F2 on hydroxylated monoclinic HfO2(-111) with 2.3 terminal and 2.3 bridging OH per nm², coverage 0.76 per nm², reacted: split into 2 × F (on Hf), 1 F-F bond opened
functional: ωB97M-V//r2SCAN+rVV10
remark: not checked against measurements; other products may be lower
reactive adsorption energy from the gas (negative if exothermic): -4.61 eV

S⁻ production by DEA to gas-phase ReS3 with ReS2 as the neutral fragment
functional: CCSD(T)//ωB97X-D3(BJ)
remark: not checked against measurements; some of this molecule's thresholds have a large triples correction
0 K thermochemical threshold energy: 2.90 eV

fluorinated rutile SnO2(110), with 9.3 F per nm², reaction Sn(hfac)2* + F* + Hhfac(g) → Sn(hfac)3* + HF(g) at a top Sn atom (originally bonded to 5 O and 1 F), 1.29 nm² cell
functional: r2SCAN+rVV10
remark: not checked against measurements; a state may be metastable; crowded by its periodic images; sensitive to the slab's thickness
ligand-uptake reaction energy: 0.04 eV

gas-phase ligand exchange between BBr3 and Zn(C2H5)2 to form BBr2CH2CH3 and Zn(C2H5)Br
functional: transition-state theory with Eckart tunneling on ωB97M-V//ωB97X-D3(BJ)
remark: not checked against measurements
log10 of the bimolecular rate constant in cm³/(molecule·s) at 100 °C (high-pressure limit): -16.9
log10 of the bimolecular rate constant in cm³/(molecule·s) at 200 °C (high-pressure limit): -16.6
log10 of the bimolecular rate constant in cm³/(molecule·s) at 300 °C (high-pressure limit): -16.4
log10 of the bimolecular rate constant in cm³/(molecule·s) at 400 °C (high-pressure limit): -16.2